1. NH2 adsorbed on Mo(110) precovered with 8.0 O per nm², 1.12 nm² cell: rev-vdW-DF2 net charge of the adsorbed species by Bader analysis -0.43 e, adsorbate-induced work function change -0.29 eV, highest adsorbate normal-mode frequency (harmonic approximation) 3381 cm⁻¹
2. originally pristine β-phase Si3N4(10-10) surface that has adsorbed 4.5 HF per square nanometer, 1.32 nm^2 surface supercell: r²SCAN+rVV10 (remark: a rebuilt layer, which a real surface needn't reach) q_F from Bader charge analysis, averaged over added F with 1 Si in the first coordination shell -0.87 e, mean F-Si bond length for added fluorine bonded to 1 Si 1.587 Å
3. amorphous Ta2O5 with 4.7 OH per nm², reaction [C2H5O]* + MoCl5 → Cl* + [C2H5O]MoCl4 at a full inhibitor layer of ethanol (bound by EtOH + OH* → C2H5O* + H2O; 4.7 per nm²), less one molecule per cell,, 1.27 nm² cell, gas at 10 Pa: transition-state theory on r²SCAN+rVV10 (remark: not checked against measurements; from a constrained structure, not a true saddle; in the adsorbed product the ligand only bridges to the surface; one patch of a glass that a learned potential made; the slab has a lower form; the top may be a constrained point on the way into the layer; with estimated vibrations) log10 k_r (reverse reaction, k_r in s⁻¹) at 400 °C 5.3
4. melt-quenched amorphous InGaZnO4 (quench rate 3 K/ps), Ga atom (neighbours O at 1.81, 1.85, 1.87 and 1.87 Å; nearest metal Zn at 2.80 Å; 2.29 Å from the defect) at an O vacancy (charge +2; the missing O was bonded to 2 In, 1 Ga and 1 Zn; nearest metals In at 2.0 Å, Zn at 2.1 Å, Ga at 2.3 Å, In at 2.8 Å and In at 2.8 Å): HSE06 on r²SCAN geometries (remark: such values missed their lab check; a learned potential made the glass; includes a lasting rearrangement of the glass) ⁷¹Ga C_Q 16.5 MHz, η_Q 0.48